a Si dangling bond (backed by three O) with added NH2 near the interface of SiO2 on Si(110), 4.3 Å into the amorphous SiO2 from interface 2 by HISS (remark: one site in one model; the site was built around H, so may be tight; a lower structure may be missing; not checked against measurements) -> NH2 binding energy (positive = bound) vs. the free radical, charge state 0 before and after 5.09 eV, ΔE_b (positive if bound) relative to a free NH2 radical for E_F = E_VBM(Si) 4.00 eV, energy released on binding a free NH2 radical, Fermi level at the middle of the Si band gap 4.71 eV, binding energy relative to an isolated NH2 radical (positive if bound), E_F at the Si conduction-band minimum 5.09 eV
initially bare TiN(100), with N replaced by 2 O at 1.4 per nm², recoil ejection of TiO2 from the surface, 13.15 eV recoil along the outward surface normal applied to TiO2 as a unit, bridging ligands included, 4 Ti-N and 4 O-Ti surface bonds, Ti 1.65 Å beneath the topmost atom, 0.71 nm² supercell, T = 0 K, single MD trajectory by r2SCAN molecular dynamics -> magnetic moment summed over the atomic spheres of the TiO2 at 9.37 fs 0.00 μ_B, magnetic moment summed over the atomic spheres of the TiO2 at 19.65 fs 0.00 μ_B, magnetic moment summed over the atomic spheres of the TiO2 at 31.22 fs 0.41 μ_B, magnetic moment summed over the atomic spheres of the TiO2 at 44.32 fs 0.32 μ_B, magnetic moment summed over the atomic spheres of the TiO2 at 59.04 fs 0.36 μ_B, magnetic moment summed over the atomic spheres of the TiO2 at 77.97 fs 0.70 μ_B
tetragonal AlGaSb2 (P-4m2), Ge incorporated on the Al sublattice, atomically ordered alloy, growth limit most favourable to defect formation, germanium and aluminum chemical potentials of 0 and -0.48 eV, respectively, measured from the elements by r2SCAN+rVV10 with HSE06 band edges + a hydrogenic model with r2SCAN's band mass (remark: not converged with the cell's size; not checked against measurements) -> E_f(q = 0, E_F = E_VBM) 1.02 eV
atomic Cl adsorbed on Si-terminated C54-TiSi2(111) precovered with 5.9 I per nm², 1.36 nm² cell by optB88-vdW//rev-vdW-DF2 (remark: the same calculation in rev-vdW-DF2 missed its lab check on clean surfaces; the surface itself rearranges; the layer has a lower arrangement that the search missed) -> energy of adsorption (negative = exothermic) -3.20 eV, ΔE_ads relative to the clean surface (positive = weaker adsorption) 0.05 eV
4H-SiC (P63mc), C on Si's site next to vanadium (V, which isn't a vacancy) on Si's site, 4H polytype, charge 0, spin 1/2, on the quasi-cubic site of Si and the quasi-cubic site of Si, about C1 symmetry, nucleus: Si with 4 C at 1.87 to 1.89 Å, 3.14 Å from the atom with the most spin by DD-PBE0 on HSE06 geometries (remark: the isotropic part lacks core polarization) -> isotropic hyperfine constant a(²⁹Si) -31.2 MHz, anisotropic part b of the silicon-29 hyperfine interaction (where A∥ = a + 2b) -2.24 MHz
a Si vacancy near the interface of SiO2 on the polar faces of 4H-SiC (model 4), 6.4 Å into the 4H-SiC from interface 2, the C face, (000-1), of 4H-SiC against SiO2, at a site bonded to 4 C, Fermi level at the VBM of 4H-SiC, against Si by HSE (remark: one site in one model; the defect moves or rebonds away from this site; not checked against measurements) -> ΔH_f (q = +2) 4.11 eV, ΔH_f (q = +1) 5.35 eV
In-Ga-Zn oxide (amorphous, 1:3:6 metal atomic ratio), O atom (bonded to 1 Ga and 2 Zn; 3.46 Å from the defect) at an O vacancy holding two H (charge 0; as two H on metals; the missing O was bonded to 4 Zn; nearest metals Zn at 1.8 Å, Zn at 2.1 Å, Zn at 2.4 Å, Zn at 2.8 Å and Ga at 3.4 Å) by LAK on r2SCAN geometries (remark: such values missed their lab check; a learned potential made the glass) -> ¹⁷O quadrupolar coupling constant C_Q 4.69 MHz
In-Ga-Zn oxide (amorphous, 1:1:4 metal atomic ratio), O atom (bonded to 1 In and 3 Zn; 3.78 Å from the defect) at an O vacancy (charge +2; the missing O was bonded to 1 In, 1 Ga and 2 Zn; nearest metals Zn at 2.1 Å, Zn at 2.3 Å, Ga at 2.3 Å, In at 2.6 Å and Ga at 2.9 Å) by HSE06 on r2SCAN geometries (remark: such values missed their lab check; a learned potential made the glass) -> ¹⁷O quadrupolar coupling constant C_Q 3.62 MHz
rhombohedral lanthanum aluminate (R-3c), Zn incorporated on the Al sublattice, global-minimum configuration found for each charge state by HSE (remark: rough, as the host's stress is far from linear; not checked against measurements) -> pressure coefficient of the (0/-1) transition level relative to the valence band maximum 4 meV/GPa, pressure coefficient of the (0/-1) transition level relative to the conduction band, as depth below the CBM -13 meV/GPa
sapphire (alumina), complex formed by Zr incorporated on the Al sublattice and Hf incorporated on the Al sublattice, charge -1, spin 1/2, about C1 symmetry, nucleus: Al with 6 O at 1.74 to 2.06 Å, 3.33 Å from the atom with the most spin, mean of 2 alike by PBEsol on HSE06 geometries -> quadrupole coupling constant C_Q(²⁷Al) -9.71 MHz, atomic spin population (Voronoi partitioning) 0.003 electrons
a-GaZnO (Ga:Zn = 2:1), O atom (bonded to 2 Ga and 1 Zn at 1.82 to 2.11 Å), quenched structure 3, no defects by HSE06 on r2SCAN geometries (remark: such values missed their lab check; a learned potential made the glass) -> ¹⁷O quadrupolar coupling constant C_Q 5.83 MHz
hexagonal tungsten carbide (P-6m2), freestanding 3.03-nm-thick (10-10)-oriented thin film, [1-210] transport at 300 K, 24 atomic planes, top and bottom surfaces differ, upper one terminated by C by RPBE on rescaled r2SCAN geometries (remark: not checked against measurements; functionals differ widely on its moments) -> G_ball/W 17.0 G₀/nm, area-normalized ballistic conductance 0.433 ×10¹⁵ S/m², ballistic conductance per area normalized to the bulk value 1.57, σ/σ_bulk in the constant relaxation time approximation with τ = τ_bulk 1.62, max(G_up, G_down)/G_total in the ballistic limit 50 %
third intermediate in the aqueous cleavage of the Si-Si bond of SiF3-SiH(SiH3)2 (a cluster model of silicon) by water, 3 further explicit waters, in pure water, associative path; at this point: adduct by B3LYP-D4/C-PCM -> r(Si–Si_leaving) 2.344 Å, length of the new Si-O bond 1.695 Å, angle of the new bond relative to the bond to the leaving group 123 deg
fcc Ir Σ3(112)[1-10] symmetrical tilt grain boundary with Ta solute, solute swapped for an Ir atom 1.4 Å from the plane of the boundary, one per 0.72 nm² of boundary area by r²SCAN (remark: this method missed its lab check) -> solute segregation energy, referenced to a substitutional site in bulk Ir (negative values favour segregation) 0.22 eV
outward P diffusion step at the TiSi(210) surface terminated by Si and Ti, axes b < c < a, 1.0 P atoms/nm², from its most stable site up to 2.15 Å deep to that on the surface by RPBE on rescaled rev-vdW-DF2 geometries (remark: not checked against measurements; metastable, as a structure with a displaced host atom lies over 1 eV lower; a lower route may have been missed; the saddle leads to a state with a displaced host atom; not the effective barrier, as the route passes a lower minimum that would trap the atom) -> energy of the saddle point relative to the starting site, without zero-point energy 0.16 eV
aqueous Sc(OH)F(H2O)-OSc(OH)2(H2O) + H2O2 reaction (Sc–O cleaved, etchant O–O bond preserved, Sc2O3 cluster model), 3 additional explicit H₂O, etchant at 1 mol L⁻¹, path starting with binding of the new group at the metal center by r2SCAN-D4/SMD//B3LYP-D4 (remark: this method missed its lab check; includes the metal's uptake of water; the metal may hold too few waters; forms with a further bridge, which can be much lower, were left out) -> free energy of the pre-reaction complex with respect to the isolated reactants at 25 °C -80.1 kJ/mol, ΔG_TS1 relative to the sum of the isolated reactants (Sc–O bond making, T = 25 °C) -55.6 kJ/mol, ΔG of the first intermediate (bond unbroken, new non-aqua ligand on the metal) vs. separated reactants at 25 °C -88.8 kJ/mol, Gibbs free energy of the second intermediate (bond intact, new non-water ligand on the metal) relative to the separated reactants at 25 °C -95.2 kJ/mol, Gibbs free energy of TS3 (Sc-O bond cleavage) relative to the separated reactants at 25 °C -63.7 kJ/mol, relative free energy of the product complex (PC) at 25 °C, with the sum of the isolated reactants set to zero -77.5 kJ/mol
ZrO2 on Al2O3 (both amorphous), O atom (bonded to 1 Al at 1.77 Å and 3 Zr at 2.00 to 2.72 Å; 2.2 Å from the defect's centre; 0.3 Å into the amorphous ZrO2 from the interface) at an O vacancy (charge 0; 0.5 Å into the amorphous Al2O3 from the interface) in a stack by PBEsol ΔSCF on HSE06 geometries (remark: atoms' shifts narrowly missed their lab check; one small model of the interface) -> O 1s chemical shift from the average binding energy in the bulk-like region of the amorphous ZrO2 in the absence of the defect 0.74 eV, initial-state part of ΔE_B(O 1s) w.r.t. the mean E_B of interior sites in amorphous ZrO2 with the defect absent 0.37 eV, O 1s final-state shift, referenced to the mean peak position in the interior of the pristine amorphous ZrO2 0.37 eV
near-interfacial V_O center in the SiO2 (amorphous)/β-Ga2O3(-201) stack, 5.7 Å from interface 1 in a-SiO2, coordinated by 2 Si by HSE (remark: one site in one model) -> net spin moment of the cell at charge 0 0.00 μ_B, shortest Si···Si separation across the vacancy, charge state 0 2.43 Å
reaction Cu(P(CH3)3)(Cp)* → Cu(P(CH3)3)* + (Cp)* on Al-terminated θ-CuAl2(001) precovered with 3.3 (Cp) per nm², A = 1.83 nm² by harmonic transition-state theory on rev-vdW-DF2 (remark: this method missed its lab check on clean surfaces' barriers; the barrier may be far too high, as the path may not begin at the reactant's lowest pose; the surface itself rearranges; the layer rearranges into a higher form than its reference, and a lower one may exist; the search may have missed a lower arrangement of the layer; may be too fast, as any rise to the separated fragments isn't counted) -> log₁₀ of the forward rate constant k_f (s⁻¹) at 200 °C 5.6, log₁₀ of the forward rate constant k_f (s⁻¹) at 300 °C 6.5, log₁₀ of the forward rate constant k_f (s⁻¹) at 400 °C 7.1
gas-phase proton-transfer reaction NbCl4F + HF → NbCl3F2 + HCl by CCSD(T)//ωB97X-D3(BJ) (remark: the same calculation in ωB97M-V missed its lab check on transition metals' reaction enthalpies) -> ΔH_r(T = 298 K) -26.6 kJ/mol
free-standing rock-salt (Fm-3m) AlN(110) slab with 10 cation layers, 2×2 lateral supercell (A = 46 Å²), top and bottom surfaces each carrying 5 H2O by LDA on r2SCAN+rVV10 geometries (remark: not checked against measurements) -> energy relative to bulk wurtzite (P63mc) and isolated H2O at 0 K -230.6 meV per cation, bulk energy of the source polymorph relative to wurtzite (P63mc) 188.1 meV per cation
bare W(110), ordered monolayer of the thiol C18H38S (R-SH → RS* + ½ H2, R = octadecyl), 4.04 molecules per nm², 2 per cell by r2SCAN+rVV10 on rev-vdW-DF2 geometries (remark: not checked against measurements) -> energy change per molecule on reaction of the gas with the uncoated surface (negative if energy is released) -4.03 eV, surface work function prior to functionalisation 5.02 eV
a-InGaO (In:Ga = 1:1), O atom (bonded to 3 In and 1 Ga at 1.86 to 2.35 Å), quenched structure 8, no defects by r²SCAN (remark: such values missed their lab check; a learned potential made the glass; the sign means little, as η is near 1) -> ¹⁷O quadrupolar coupling constant C_Q 2.02 MHz, quadrupolar asymmetry 0.93
cubic Al8SbAs7 (F-43m), P incorporated on the Sb sublattice, ordered alloy, elemental reference states for all atomic chemical potentials by HSE (remark: not checked against measurements) -> defect formation energy with E_F halfway between the VBM and CBM -1.25 eV, energetically most favorable charge state, Fermi level halfway between VBM and CBM 0.00 e, E_f(q = 0, E_F = E_VBM) -1.25 eV
clean Ge(100) surface with the p(2×2) buckled-dimer reconstruction, one impact of a neutral 50 eV Ar atom, perpendicular impact 0.1 Å from the middle of the biggest gap between the top atoms, trajectory 1.88 Å from Ge 1.6 Å under the top and 0.26 Å from Ge 3.0 Å under the top, substrate T = 0 K by r²SCAN (remark: not checked against measurements; not converged with the k-mesh; one trajectory, not a mean; too near zero to tell its sign) -> E(relaxed slab) + E(departed species at rest) − E(initial slab) − E(free projectile) 0.36 eV
Cu(100) with F at the transition state for inward diffusion, areal density 1.7 F nm⁻², hop between the lowest-energy on-surface site and the lowest-energy site 2.15–4.3 Å beneath the surface by rev-vdW-DF2 (remark: the saddle leads to a state with a displaced host atom) -> height h of F above the top atoms of the bare surface -2.69 Å, r(F–nearest Cu) 1.98 Å, net charge on fluorine (Bader partitioning) -0.76 e
the gas-phase protolysis SnCl4 + CH3CH(CH3)OH → Sn(CH3CH(CH3)O)Cl3 + HCl by CCSD(T)//ωB97X-D3(BJ) -> ΔH_r(T = 298 K) 37.6 kJ/mol
F at a (20-21)[1-210] STGB in hcp Ru, taking the place of ruthenium atoms, 4.18 solute atoms per square nanometre by PBEsol + Landauer transport (remark: the same calculation in r2SCAN missed its lab check on pure metals' clean boundaries; the solute changed the boundary's structure; may not be converged) -> increase in resistance-area product over the clean boundary 0.26 fΩ m², AR 0.732 fΩ m², mean reflection coefficient for electrons 52.2 %, Landauer conductance per unit cross-sectional area 0.7133 ×10¹⁵ S/m²
reaction AlH(CH3)2(g) → 1/4 Al4C3(s) + H2(g) + 5/4 CH4(g) by rev-vdW-DF2 (remark: this method missed its lab check, putting depositions too far uphill) -> electronic contribution to the reaction energy -1.36 eV, Gibbs reaction energy at 200 °C, all gases at 1 bar each -1.75 eV, Gibbs reaction energy at 300 °C, all gases at 1 bar each -1.82 eV, Gibbs reaction energy at 400 °C, all gases at 1 bar each -1.89 eV
an O vacancy holding one H in amorphous In-Y oxide (In:Y = 5:1), mean over sites by r²SCAN (remark: a learned potential made the glass; not checked against measurements; the RPA puts such levels lower in energy; some of its traps are shallow in r2SCAN, and may ionise in a larger cell) -> E_CBM - E(+1/-1) -0.86 eV, E_c − E(+1/-1), both charge states taken after any downhill hop -0.90 eV
the reactant complex of the gas-phase ligand exchange TaH3I2 + BH3 → TaH4I + BH2I, singlet by ωB97X-D3(BJ) -> r_Ta–I (bond cleaved in the reaction) 2.64 Å, bond order (Mayer) of the Ta–I bond broken on going from reactants to products 1.19, r_B–H (bond cleaved in the reaction) 1.28 Å, bond order (Mayer) of the B–H bond broken on going from reactants to products 0.61, distance between the Ta and H atoms that become bonded in the reaction 1.96 Å, MBO of the Ta–H bond that forms in the reaction 0.35
α-cristobalite SiO2(101) with 4.9 single silanols per nm², band of the antisymmetric Si-O stretch of O bonded to two Si (one mode per cell) at the reacting site after the step O-H* + SiMe3(NEt2) → O-SiMe2(NEt2)* + CH4, 1.6 nm² cell by GGA-PBEsol (remark: not checked against measurements; the product may have lower forms) -> absolute IR intensity A per cell (E-field perpendicular to the surface) 280 km/mol